First-principles data

r2SCAN run on Ta5B2As [#140] finished: elastic stiffness C11 = 488 GPa, elastic stiffness C12 = 135 GPa, elastic stiffness C13 = 154 GPa, elastic stiffness C33 = 434 GPa, elastic stiffness C44 = 188 GPa, elastic stiffness C66 = 148 GPa
r2SCAN run on FePd2Au3 [P-1] finished: elastic stiffness C24 = 2.2 GPa, elastic stiffness C25 = 2.6 GPa, elastic stiffness C26 = -23.3 GPa, elastic stiffness C34 = -11.3 GPa, elastic stiffness C35 = -18.7 GPa, elastic stiffness C36 = 3.0 GPa
r2SCAN run on LaRhO3 [#63] finished: elastic stiffness C44 = 69.7 GPa, elastic stiffness C55 = 59.1 GPa, elastic stiffness C66 = 97.9 GPa
r2SCAN run on LiLuW2O8 [#13] finished: elastic stiffness C44 = 34.6 GPa, elastic stiffness C55 = 50.1 GPa, elastic stiffness C66 = 61.6 GPa, elastic stiffness C15 = -10.5 GPa, elastic stiffness C25 = 25.7 GPa, elastic stiffness C35 = -4.0 GPa
r²SCAN+rVV10 run on MnHf3Se8 [#166] finished: elastic stiffness C11 = 107 GPa, elastic stiffness C12 = 27.0 GPa, elastic stiffness C13 = 12.7 GPa, elastic stiffness C33 = 32.2 GPa, elastic stiffness C44 = 5.5 GPa, elastic stiffness C14 = 0.8 GPa
r2SCAN run on ZrTi2Nb [P4/mmm] finished: elastic stiffness C11 = 158 GPa, elastic stiffness C12 = 78.2 GPa, elastic stiffness C13 = 88.5 GPa, elastic stiffness C33 = 141 GPa, elastic stiffness C44 = 27.2 GPa, elastic stiffness C66 = 36.1 GPa
r²SCAN+rVV10 run on YAsSe4 [#2] finished: elastic stiffness C44 = 7.4 GPa, elastic stiffness C55 = 11.6 GPa, elastic stiffness C66 = 15.9 GPa, elastic stiffness C14 = 4.6 GPa, elastic stiffness C15 = -7.1 GPa, elastic stiffness C16 = -12.4 GPa
r²SCAN+rVV10 run on BaLa5S6 [C2/m] finished: elastic stiffness C11 = 132 GPa, elastic stiffness C12 = 43.1 GPa, elastic stiffness C13 = 63.0 GPa, elastic stiffness C22 = 133 GPa, elastic stiffness C23 = 63.2 GPa, elastic stiffness C33 = 112 GPa
r²SCAN+rVV10 run on Ba2GaAsN [#11] finished: elastic stiffness C11 = 84.8 GPa, elastic stiffness C12 = 28.5 GPa, elastic stiffness C13 = 33.5 GPa, elastic stiffness C22 = 80.7 GPa, elastic stiffness C23 = 28.6 GPa, elastic stiffness C33 = 83.9 GPa
r2SCAN run on Zr3Ir2CuZnGa2 [Amm2] finished: elastic stiffness C11 = 151 GPa, elastic stiffness C12 = 150 GPa, elastic stiffness C13 = 151 GPa, elastic stiffness C22 = 246 GPa, elastic stiffness C23 = 91.9 GPa, elastic stiffness C33 = 254 GPa
r2SCAN run on YRhF7 [P21/c] finished: elastic stiffness C11 = 101 GPa, elastic stiffness C12 = 29.1 GPa, elastic stiffness C13 = 46.5 GPa, elastic stiffness C22 = 71.8 GPa, elastic stiffness C23 = 45.0 GPa, elastic stiffness C33 = 104 GPa
r2SCAN run on Zr3B4 [#71] finished: elastic stiffness C11 = 467 GPa, elastic stiffness C12 = 82.1 GPa, elastic stiffness C13 = 76.5 GPa, elastic stiffness C22 = 382 GPa, elastic stiffness C23 = 117 GPa, elastic stiffness C33 = 371 GPa
r2SCAN run on CaNi4Ga6 [#187] finished: elastic stiffness C11 = 182 GPa, elastic stiffness C12 = 90.9 GPa, elastic stiffness C13 = 79.3 GPa, elastic stiffness C33 = 199 GPa, elastic stiffness C44 = 51.5 GPa
r2SCAN run on K2H7P3O9 [#2] finished: elastic stiffness C44 = 9.8 GPa, elastic stiffness C55 = 11.4 GPa, elastic stiffness C66 = 6.6 GPa, elastic stiffness C14 = -0.6 GPa, elastic stiffness C15 = -2.2 GPa, elastic stiffness C16 = 1.8 GPa
r2SCAN run on NbRhIrZn [#119] finished: elastic stiffness C11 = 308 GPa, elastic stiffness C12 = 198 GPa, elastic stiffness C13 = 212 GPa, elastic stiffness C33 = 337 GPa, elastic stiffness C44 = 119 GPa, elastic stiffness C66 = 156 GPa
r²SCAN+rVV10 run on Ba3O2 [I41md] finished: elastic stiffness C11 = 36.9 GPa, elastic stiffness C12 = 5.9 GPa, elastic stiffness C13 = 15.2 GPa, elastic stiffness C33 = 31.3 GPa, elastic stiffness C44 = 6.5 GPa, elastic stiffness C66 = 3.1 GPa
r²SCAN+rVV10 run on CsAuCl4 [#15] finished: elastic stiffness C11 = 30.2 GPa, elastic stiffness C12 = 10.4 GPa, elastic stiffness C13 = 15.4 GPa, elastic stiffness C22 = 20.6 GPa, elastic stiffness C23 = 9.3 GPa, elastic stiffness C33 = 14.6 GPa
r2SCAN run on Y2Rh4Pt2B [I4/mmm] finished: elastic stiffness C11 = 314 GPa, elastic stiffness C12 = 118 GPa, elastic stiffness C13 = 145 GPa, elastic stiffness C33 = 285 GPa, elastic stiffness C44 = 77.8 GPa, elastic stiffness C66 = 67.7 GPa
r²SCAN+U run on Zn2CoWO6 [#146] finished: elastic stiffness C15 = 1.0 GPa
r2SCAN run on YbIn2S4 [Cccm] finished: elastic stiffness C44 = 11.4 GPa, elastic stiffness C55 = 17.8 GPa, elastic stiffness C66 = 14.0 GPa
r²SCAN+rVV10 run on In(IO3)2(OH)·H2O [P-1] finished: elastic stiffness C44 = 20.6 GPa, elastic stiffness C55 = 20.9 GPa, elastic stiffness C66 = 19.1 GPa, elastic stiffness C14 = 0.6 GPa, elastic stiffness C15 = -0.5 GPa, elastic stiffness C16 = 10.4 GPa
r²SCAN+rVV10 run on C11H12O2S2 [#4] finished: elastic stiffness C11 = 17.3 GPa, elastic stiffness C12 = 11.2 GPa, elastic stiffness C13 = 8.2 GPa, elastic stiffness C22 = 20.1 GPa, elastic stiffness C23 = 7.2 GPa, elastic stiffness C33 = 14.2 GPa
r2SCAN run on Er2Mo2C3 [#12] finished: elastic stiffness C11 = 298 GPa, elastic stiffness C12 = 105 GPa, elastic stiffness C13 = 129 GPa, elastic stiffness C22 = 305 GPa, elastic stiffness C23 = 65.9 GPa, elastic stiffness C33 = 378 GPa
r²SCAN+rVV10 run on C13H12N2O [#2] finished: elastic stiffness C24 = -2.1 GPa, elastic stiffness C25 = -0.7 GPa, elastic stiffness C26 = -3.6 GPa, elastic stiffness C34 = 5.8 GPa, elastic stiffness C35 = 2.1 GPa, elastic stiffness C36 = 1.4 GPa